Simulation summary

C2H4 adsorbate on the clean (111) surface of aluminum, coverage 0.91 per nm², intact | vdW-DF2 (remark: the slab relaxes otherwise than in r2SCAN+rVV10) | shortest C-Al bond length between adsorbate and surface: 2.03 Å
C2H5 adsorbed on Al-terminated Al3Ta(110) precovered with 4.3 C2H5 per nm², 1.4 nm² cell | rev-vdW-DF2 | minimum adsorbate–surface C–Al distance: 2.05 Å | length of the longest C-H bond within the adsorbed species: 1.11 Å | d(C–C) in the adsorbate: 1.53 Å
CH3 on the Al/Sc-terminated (111) facet of Al3Sc after preadsorption of 3.0 Cp rings per nm², 2.03 nm² cell | rev-vdW-DF2 (remark: the surface itself rearranges; may include a further rebuilding of the surface) | minimum adsorbate–surface C–Al distance: 2.12 Å | minimum adsorbate–surface C–Sc distance: 2.57 Å | minimum adsorbate–surface H–Sc distance: 2.20 Å | length of the longest C-H bond within the adsorbed species: 1.12 Å
CH3CHCH2 adsorbed on the (100) facet of NiAl with Al as the terminating layer | rev-vdW-DF2 | minimum adsorbate–surface C–Al distance: 2.02 Å | length of the longest C-H bond within the adsorbed species: 1.11 Å | longest C-C bond length in the adsorbate: 1.55 Å
Al(acac)(CH3)2 on the Al-terminated Ni2Al3(10-11) slab, acac: acetylacetonate | rev-vdW-DF2 | minimum adsorbate–surface C–Al distance: 2.13 Å | minimum adsorbate–surface O–Al distance: 1.88 Å | Al–C bond length in the adsorbate: 1.97 Å | longest C-C bond length in the adsorbate: 1.52 Å | length of the longest Al-O bond within the adsorbed species: 1.90 Å | length of the longest C-O bond within the adsorbed species: 1.49 Å
CO adsorbed on Al-terminated γ-TiAl(110) precovered with 17.5 Al per nm², 1.37 nm² cell | rev-vdW-DF2 | minimum adsorbate–surface C–Al distance: 2.03 Å | minimum adsorbate–surface O–Al distance: 1.94 Å | C–O bond length in the adsorbate: 1.51 Å
Ru(acac)2(CO)2 adsorbed on Al-terminated RuAl(100), acac: acetylacetonate | rev-vdW-DF2 | minimum adsorbate–surface C–Al distance: 2.11 Å | length of the longest Ru-O bond within the adsorbed species: 2.27 Å
CH3CCHC(CH3)O adsorbed on Al/Cu-terminated θ-CuAl2(101) | rev-vdW-DF2 (remark: the surface itself rearranges) | minimum adsorbate–surface C–Al distance: 1.98 Å | minimum adsorbate–surface C–Cu distance: 2.19 Å | minimum adsorbate–surface O–Al distance: 1.87 Å | longest C-C bond length in the adsorbate: 1.52 Å | C–O bond length in the adsorbate: 1.50 Å